Simulation summary

According to HSE, Cu3Nb2O8 [P-1] has a V/N of 11.6 A^3/atom. At the derived from AFQMC on cohesion (with the RPA's size correction) level, AsIn2P [No. 115] shows an electron correlation contribution to the cohesive energy of 1.58 eV atom⁻¹. According to r²SCAN, CaIr2Ge2 [I4/mmm] has a formation enthalpy of -0.74 eV atom⁻¹. According to r²SCAN+rVV10, Ga2MgS2Te2 [No. 166] has a V/N of 25.9 A^3/atom. At the r²SCAN level, the Sn3Ti2 (110) surface [No. 64] shows a surface formation energy of 1.11 J/m^2. According to r²SCAN, BaMo2O6(SeO3) [P21] has a calculated density of 4.94 g/cm3, an energy above the lowest-energy combination of other phases of 11 meV/atom and an E_coh of 5.24 eV atom⁻¹. At the r²SCAN level, the τ7-Al3Fe2Si3 (001) surface (no spin) shows a surface formation energy of 1.77 J/m^2. According to r²SCAN, with a whole hole, Sr2RhO4 [I4/mmm] (element: O, hole: whole) has an O K-edge XANES first-peak cross section (full core hole) of 0.453 Mb.